Simulation summary

Compound & Symmetry & Method & Result \\
\hline
BaPdZnSb2 & P4/nmm & r2SCAN+rVV10 & real dielectric function ε1(633 nm) 3.9; absorptive part ε2 of the complex permittivity for 633 nm light 11 \\
KCuScCl6 & C2 & HSE & theoretical bandgap 2.9 eV \\
PbMnPtO6 & P-31c & r²SCAN & nearest-neighbour bond length d(Mn–O) 1.89 Å; nearest-neighbour bond length d(Pt–O) 1.99 Å; nearest-neighbour bond length d(Pb–O) 2.22 Å \\
HfNbRh6 & P-6m2 & r²SCAN & Bader volume averaged over Hf sites 11.6 Å³; Bader volume averaged over Nb sites 12.2 Å³; Bader volume averaged over Rh sites 15.7 Å³ \\
Ba3ScAl2O8 & C2/m & r²SCAN & linear pressure coefficient of Eg 34.0 meV/GPa; theoretical change in band gap per unit volumetric strain -3.48 eV; theoretical derivative of the smallest direct gap with respect to ln V -3.86 eV; logarithmic volume derivative of the magnetic moment 0.16; bulk modulus −V(∂P/∂V) 103 GPa \\
PdPt7Si2 & I4/mmm & r²SCAN & unscreened Drude plasma energy 5.11 eV; lowest bare plasma energy over all polarisations 3.85 eV; energy of the lowest plasmon mode 18.66 eV; plasmonic figure of merit −ε′/ε″ at 633 nm 0.45; solar energy absorption of an opaque layer 34 %; T_vis of a 10 nm film 26 % \\
ordered Ta0.1Nb0.9 & P4/mmm & r²SCAN & modulus of elasticity in shear 25.7 GPa; Young's modulus 73.6 GPa; Poisson ratio (ν) 0.43; mass density 9.37 g cm⁻³; bulk modulus −V(∂P/∂V) 177 GPa; universal anisotropy index A^U 2.7 \\
C24H44Cu2O10 & P-1 & r2SCAN+rVV10 & stiffness coefficient c24 -2.0 GPa; stiffness coefficient c25 -1.4 GPa; stiffness coefficient c26 -0.5 GPa; stiffness coefficient c34 -1.5 GPa; stiffness coefficient c35 0.6 GPa; stiffness coefficient c36 -0.1 GPa \\